Tl$_{2}$BaSe$_{2}$O$_{8}$ (space group R$\bar{3}$m) was studied in DFT (PBEsol), where its shear modulus (Hill average) equals 7.89 GPa, its Young's modulus (Hill average) equals 22.09 GPa, its elastic constant C11 equals 46.69 GPa, its elastic constant C12 equals 39.26 GPa and its elastic constant C13 equals 26.64 GPa.
UCuGa (space group P-62m) was studied in r2SCAN meta-GGA (remark: doubtful), where its shear modulus (Hill average) equals 37.80 GPa, its Young's modulus (Hill average) equals 99.24 GPa, its elastic constant C11 equals 120.1 GPa, its elastic constant C12 equals 51.59 GPa, its elastic constant C13 equals 77.00 GPa and its elastic constant C33 equals 172.3 GPa.
Ta3Fe5 (space group R32) was studied in MACE-MPA-0 (machine-learned potential), where its shear modulus (Hill average) equals 73.61 GPa, its Young's modulus (Hill average) equals 194.5 GPa, its elastic constant C11 equals 272.8 GPa, its elastic constant C12 equals 124.9 GPa, its elastic constant C13 equals 138.6 GPa and its elastic constant C33 equals 282.2 GPa.
Bi$_{2}$YbO$_{4}$I (space group P4/mmm) was studied in DFT (PBEsol), where its shear modulus (Hill average) equals 30.84 GPa, its Young's modulus (Hill average) equals 78.34 GPa, its elastic constant C11 equals 136.1 GPa, its elastic constant C12 equals 78.76 GPa, its elastic constant C13 equals 25.64 GPa and its elastic constant C33 equals 56.72 GPa.
Within PET-OMAD-S+D3(BJ) (machine-learned potential), TlOBr (space group Pmmn) is found to have a shear modulus (Hill average) of 16.93 GPa, a Young's modulus (Hill average) of 44.14 GPa and a Poisson's ratio (Hill average) of 0.303.
Within DFT (PBEsol), Zn$_{3}$CdSe$_{3}$Te (space group R3m) is found to have a shear modulus (Hill average) of 22.75 GPa, a Young's modulus (Hill average) of 60.19 GPa, an elastic constant C11 of 91.32 GPa, an elastic constant C12 of 39.76 GPa and an elastic constant C13 of 36.01 GPa.
Within rev-vdW-DF2, CoTeBr (space group P2$_{1}$/m) (in the CoTeI lattice) is found to have a shear modulus (Hill average) of 13.40 GPa, a Young's modulus (Hill average) of 31.30 GPa and a Poisson's ratio (Hill average) of 0.168.
Within r2SCAN+D3(BJ), TiPt2S3Se3 (space group P3m1) (on the lattice of HfPt2S3Se3) is found to have a shear modulus (Hill average) of 27.62 GPa, a Young's modulus (Hill average) of 65.94 GPa, an elastic constant C11 of 150.0 GPa, an elastic constant C12 of 36.23 GPa, an elastic constant C13 of 15.62 GPa and an elastic constant C33 of 21.48 GPa.
copper niobium sulfide (space group I$\bar{4}$2m) was studied in DFT (PBEsol), where its shear modulus (Hill average) equals 16.37 GPa, its Young's modulus (Hill average) equals 46.33 GPa, its elastic constant C11 equals 107.5 GPa, its elastic constant C12 equals 85.61 GPa and its elastic constant C13 equals 81.36 GPa.
SnZnSc$_{2}$N$_{4}$ (space group Pm) was studied in DFT (PBEsol), where its shear modulus (Hill average) equals 47.18 GPa, its Young's modulus (Hill average) equals 127.0 GPa, its Poisson's ratio (Hill average) equals 0.346, its longitudinal speed of sound in a polycrystal equals 6.356 km/s and its transverse speed of sound in a polycrystal equals 3.083 km/s.
Within GFN1-xTB (tight binding), Ir$_{7}$Ru (space group Fm$\bar{3}$m) is found to have a shear modulus (Hill average) of 119.0 GPa, a Young's modulus (Hill average) of 300.3 GPa, an elastic constant C11 of 350.9 GPa, an elastic constant C12 of 139.3 GPa, an elastic constant C44 of 128.7 GPa and a Poisson's ratio (Hill average) of 0.262.
KNaCu2C4 (space group P4/mmm) was studied in SevenNet-0 (machine-learned potential), where its shear modulus (Hill average) equals 18.52 GPa, its Young's modulus (Hill average) equals 47.92 GPa, its elastic constant C11 equals 33.90 GPa, its elastic constant C12 equals 17.18 GPa, its elastic constant C13 equals -6.65 GPa and its elastic constant C33 equals 413.3 GPa.
Within PET-OMAD-S (machine-learned potential), Cd$_{2}$GeSe$_{4}$ (space group Ama2) is found to have a shear modulus (Hill average) of 9.42 GPa, a Young's modulus (Hill average) of 25.81 GPa, a highest zone-centre vibration of the computed cell of 270.7 cm⁻¹, an energy relative to the I-4 order of 95.18 meV/atom, a Poisson's ratio (Hill average) of 0.370 and a longitudinal speed of sound in a polycrystal of 2.903 km/s.
Within r2SCAN meta-GGA, radium oxide (space group F$\bar{4}$3m) is found to have a shear modulus (Hill average) of 7.90 GPa, a Young's modulus (Hill average) of 22.45 GPa, an energy relative to the rocksalt structure of 79.07 meV/atom, a Poisson's ratio (Hill average) of 0.421 and a longitudinal speed of sound in a polycrystal of 2.878 km/s.
Within GFN1-xTB (tight binding), TiSi$_{3}$C$_{4}$ (space group Amm2) is found to have a shear modulus (Hill average) of 95.83 GPa, a Young's modulus (Hill average) of 244.8 GPa, a Poisson's ratio (Hill average) of 0.277, a longitudinal speed of sound in a polycrystal of 9.698 km/s and a transverse speed of sound in a polycrystal of 5.385 km/s.
ZnSnSe$_{2}$ (space group P3m1) was studied in r2SCAN+D3(BJ), where its shear modulus (Hill average) equals 14.67 GPa, its Young's modulus (Hill average) equals 37.74 GPa, its elastic constant C11 equals 79.04 GPa, its elastic constant C12 equals 33.62 GPa and its elastic constant C13 equals 13.18 GPa.
Si$_{5}$Ge$_{6}$C (space group P3m1) was studied in PET-OMAD-S (machine-learned potential), where its shear modulus (Hill average) equals 46.51 GPa, its Young's modulus (Hill average) equals 117.5 GPa, its elastic constant C11 equals 146.3 GPa, its elastic constant C12 equals 51.40 GPa, its elastic constant C13 equals 43.98 GPa and its elastic constant C33 equals 173.0 GPa.
Al$_{4}$CuCo$_{2}$Mo (space group R$\bar{3}$m) was studied in MACE-MPA-0 (machine-learned potential), where its shear modulus (Hill average) equals 58.80 GPa, its Young's modulus (Hill average) equals 157.9 GPa, its elastic constant C11 equals 257.1 GPa, its elastic constant C12 equals 125.4 GPa, its elastic constant C13 equals 110.2 GPa and its elastic constant C33 equals 297.6 GPa.
Rb$_{2}$Se$_{5}$ (space group C2/m) was studied in PET-MAD-S 1.6 (machine-learned potential), where its shear modulus (Hill average) equals 9.68 GPa, its Young's modulus (Hill average) equals 24.31 GPa, its Poisson's ratio (Hill average) equals 0.256, its longitudinal speed of sound in a polycrystal equals 2.638 km/s, its transverse speed of sound in a polycrystal equals 1.512 km/s and its elastic Debye temperature equals 158.0 K.
In$_{7}$P$_{5}$As$_{2}$ (space group I$\bar{4}$m2) was studied in GFN1-xTB (tight binding), where its shear modulus (Hill average) equals 21.30 GPa, its Young's modulus (Hill average) equals 57.43 GPa, its elastic constant C11 equals 97.28 GPa, its elastic constant C12 equals 39.09 GPa, its elastic constant C13 equals 53.13 GPa and its elastic constant C33 equals 82.88 GPa.
Within Stillinger-Weber (force field), Zn$_{5}$SeTe$_{4}$ (space group I$\bar{4}$) is found to have a shear modulus (Hill average) of 24.60 GPa, a Young's modulus (Hill average) of 65.17 GPa, an elastic constant C11 of 92.36 GPa, an elastic constant C12 of 46.55 GPa, an elastic constant C13 of 48.12 GPa and an elastic constant C33 of 86.32 GPa.
NiMnYP$_{2}$ (space group I$\bar{4}$m2) was studied in MACE-MPA-0 (machine-learned potential), where its shear modulus (Hill average) equals 72.30 GPa, its Young's modulus (Hill average) equals 179.8 GPa, its elastic constant C11 equals 237.3 GPa, its elastic constant C12 equals 76.12 GPa, its elastic constant C13 equals 72.12 GPa and its elastic constant C33 equals 156.5 GPa.
GaZn$_{2}$AuCa (space group I4mm) was studied in PET-OMat-S (machine-learned potential), where its shear modulus (Hill average) equals 15.20 GPa, its Young's modulus (Hill average) equals 42.27 GPa, its elastic constant C11 equals 77.55 GPa, its elastic constant C12 equals 48.97 GPa, its elastic constant C13 equals 60.43 GPa and its elastic constant C33 equals 91.87 GPa.
Within PET-OMAD-S (machine-learned potential), ZnCuSrAs$_{2}$ (space group C2) is found to have a shear modulus (Hill average) of 22.79 GPa, a Young's modulus (Hill average) of 60.84 GPa, a highest zone-centre vibration of the computed cell of 212.0 cm⁻¹, an energy relative to the I-4m2 order of 1.653 meV/atom, a Poisson's ratio (Hill average) of 0.335 and a longitudinal speed of sound in a polycrystal of 3.861 km/s.